## LiBeH3 in #15
PBE results
formation energy: -0.21 eV per atom

## monoclinic YbNbO4
r2SCAN results
formation energy: -3.27 eV per atom